Ag3CuMg4Ba4 [I4mm]
functional: PBEsol
formation energy: -0.15 eV per atom